F6 Pu1 Rb1 V1 [#74] / r²SCAN+U / magnetic moment 0.00 μB/atom
Hf1 Mo1 Sb4 [#8] / r²SCAN / L* 77 / CIELAB a* 1 / color parameter b* 0.00 / C* value in CIELAB color space 1
Au4 Cu1 Pd2 [#12] / r²SCAN / principal EFG component V<sub>zz</sub> at the Pd site -1.64 ×10²¹ V/m² / EFG asymmetry parameter η at the Pd site 0.01 / magnitude of C<sub>Q</sub>(Pd) 26.2 MHz / highest ν<sub>NQR</sub>(Pd) 7.86 MHz / principal EFG component V<sub>zz</sub> at the Cu site 0.85 ×10²¹ V/m² / EFG asymmetry parameter η at the Cu site 0.23
Nb1 Ti1 [#51] / r²SCAN / Bader partial charge averaged over Ti sites 0.65 e / Bader partial charge averaged over Nb sites -0.65 e